Simulation summary

[r²SCAN] ZnIrGe (P4/nmm): Ir 5d orbital occupancy per atom = 8.2, occupied Ir 5d band center relative to the Fermi level = -3.48 eV, Zn 3d orbital occupancy per atom = 10, occupied Zn 3d band center relative to the Fermi level = -7.57 eV, Ge 4s orbital occupancy per atom = 1.6, occupied Ge 4s band center relative to the Fermi level = -9.25 eV
[r²SCAN] PdRuTi2 (P4/mmm): Ti 3d orbital occupancy per atom = 2.8, occupied Ti 3d band center relative to the Fermi level = -2.58 eV, Ru 4d orbital occupancy per atom = 7.4, occupied Ru 4d band center relative to the Fermi level = -3.28 eV, Pd 4d orbital occupancy per atom = 9.2, occupied Pd 4d band center relative to the Fermi level = -4.07 eV
[r2SCAN+rVV10] Sc3YTe6 (P21/m): Y 4d orbital occupancy per atom = 1.9, Sc 3d orbital occupancy per atom = 1.7, Sc 3d-band center vs. VBM (occupied states) = -2.54 eV, Te 5s orbital occupancy per atom = 1.8, Te 5s-band center vs. VBM (occupied states) = -11.15 eV, Te 5p orbital occupancy per atom = 4.6
[r2SCAN+rVV10] C4H4BaO6 (P21/c): O 2p orbital occupancy per atom = 4.8, O 2p-band center vs. VBM (occupied states) = -3.05 eV
[r2SCAN+rVV10] ZrLaSe3 (C2/m): La 5d orbital occupancy per atom = 1.9, La 4f orbital occupancy per atom = 0.2, occupied La 4f band center relative to the Fermi level = -2.61 eV, Zr 4d orbital occupancy per atom = 2.8, Se 4p orbital occupancy per atom = 4.5, occupied Se 4p band center relative to the Fermi level = -3.59 eV
[r²SCAN] Ga2Y2Te (R-3m): Te 5s orbital occupancy per atom = 1.6, occupied Te 5s band center relative to the Fermi level = -12.17 eV, Te 5p orbital occupancy per atom = 4.5, occupied Te 5p band center relative to the Fermi level = -3.80 eV
[r²SCAN] K2Zn(H2P2O7)2·2H2O (P-1): P 3p orbital occupancy per atom = 1.1, P 3p-band center vs. VBM (occupied states) = -5.23 eV, O 2p orbital occupancy per atom = 5.1, O 2p-band center vs. VBM (occupied states) = -2.91 eV
[r²SCAN] Au2Os2Th5 (Cmce): Th 6d orbital occupancy per atom = 2.8, occupied Th 6d band center relative to the Fermi level = -2.42 eV, Th 5f orbital occupancy per atom = 0.5, occupied Th 5f band center relative to the Fermi level = -1.85 eV, Os 5d orbital occupancy per atom = 6.9, occupied Os 5d band center relative to the Fermi level = -2.50 eV
[r²SCAN] Sr2Ag4AlSn3 (P-4m2): Sn 5p orbital occupancy per atom = 3.4, occupied Sn 5p band center relative to the Fermi level = -2.35 eV
[r²SCAN] CuPd6Mn (P4/mmm): Mn 3d orbital occupancy per atom = 5.4, occupied Mn 3d band center relative to the Fermi level = -2.94 eV, Pd 4d orbital occupancy per atom = 9.3, occupied Pd 4d band center relative to the Fermi level = -2.68 eV, Cu 3d orbital occupancy per atom = 9.8, occupied Cu 3d band center relative to the Fermi level = -2.07 eV
[r²SCAN] IrDySi3 (I4mm): Dy 5d orbital occupancy per atom = 2.2, occupied Dy 5d band center relative to the Fermi level = -3.58 eV, Ir 5d orbital occupancy per atom = 8.1, occupied Ir 5d band center relative to the Fermi level = -4.17 eV, Si 3p orbital occupancy per atom = 2.7, occupied Si 3p band center relative to the Fermi level = -4.57 eV
[r2SCAN+U] CrCuAgF6 (C2/c): F 2p orbital occupancy per atom = 5.7, F 2p-band center vs. VBM (occupied states) = -4.67 eV
[r²SCAN] Rb3BaZn2F9 (P-3m1): Rb 4p orbital occupancy per atom = 6.0, Rb 4p-band center vs. VBM (occupied states) = -8.15 eV, Ba 5p orbital occupancy per atom = 5.9, Ba 5p-band center vs. VBM (occupied states) = -9.72 eV, Zn 3d orbital occupancy per atom = 10, Zn 3d-band center vs. VBM (occupied states) = -3.00 eV
[r²SCAN] Ga4Ni2HfSc (Amm2): Sc 3d orbital occupancy per atom = 1.9, occupied Sc 3d band center relative to the Fermi level = -2.20 eV, Hf 5d orbital occupancy per atom = 3.1, occupied Hf 5d band center relative to the Fermi level = -2.64 eV, Ni 3d orbital occupancy per atom = 8.8, occupied Ni 3d band center relative to the Fermi level = -2.32 eV
[r²SCAN] IrAu2Sn6 (Immm): Sn 5p orbital occupancy per atom = 2.5, occupied Sn 5p band center relative to the Fermi level = -3.94 eV
[r2SCAN+rVV10] C14H13N3O4S (P-1): C 2p orbital occupancy per atom = 2.8, C 2p-band center vs. VBM (occupied states) = -4.76 eV, H 1s orbital occupancy per atom = 0.7, H 1s-band center vs. VBM (occupied states) = -5.77 eV, O 2p orbital occupancy per atom = 4.6, O 2p-band center vs. VBM (occupied states) = -3.75 eV
[r2SCAN+rVV10] Mo3BaTe3 (P63/m): Ba 5p orbital occupancy per atom = 6.0, occupied Ba 5p band center relative to the Fermi level = -14.86 eV, Mo 4d orbital occupancy per atom = 5.3, occupied Mo 4d band center relative to the Fermi level = -3.35 eV, Te 5s orbital occupancy per atom = 1.8, occupied Te 5s band center relative to the Fermi level = -12.54 eV
[r²SCAN] Bi2O6Se (Ccce): O 2p orbital occupancy per atom = 4.9, O 2p-band center vs. VBM (occupied states) = -2.65 eV
[r²SCAN] Ga3Rh4Sc2 (C2/m): Ga 4p orbital occupancy per atom = 2.2, occupied Ga 4p band center relative to the Fermi level = -3.57 eV
[r²SCAN] AuSbO4 (C2/c): Au 5d orbital occupancy per atom = 8.8, Au 5d-band center vs. VBM (occupied states) = -3.35 eV, Sb 5s orbital occupancy per atom = 0.8, Sb 5s-band center vs. VBM (occupied states) = -8.14 eV, Sb 5p orbital occupancy per atom = 1.1, Sb 5p-band center vs. VBM (occupied states) = -4.87 eV
[r2SCAN+U] Ba2CeCo2O6 (C2/m): Ba 5p orbital occupancy per atom = 5.9, Ba 5p-band center vs. VBM (occupied states) = -11.60 eV, Ce 5d orbital occupancy per atom = 1.5, Ce 5d-band center vs. VBM (occupied states) = -3.38 eV, Ce 4f orbital occupancy per atom = 0.9, Ce 4f-band center vs. VBM (occupied states) = -1.78 eV
[r²SCAN] Ga4Pt5Ba2 (Fmmm): Ga 4p orbital occupancy per atom = 2.3, occupied Ga 4p band center relative to the Fermi level = -3.62 eV
[r²SCAN] CrCoKSe3 (P21/m): Se 4p orbital occupancy per atom = 4.8, Se 4p-band center vs. VBM (occupied states) = -2.96 eV
[r²SCAN] BaPd4In6 (P-6m2): Ba 5p orbital occupancy per atom = 5.9, occupied Ba 5p band center relative to the Fermi level = -13.57 eV, Pd 4d orbital occupancy per atom = 9.4, occupied Pd 4d band center relative to the Fermi level = -3.06 eV, In 5s orbital occupancy per atom = 1.2, occupied In 5s band center relative to the Fermi level = -5.48 eV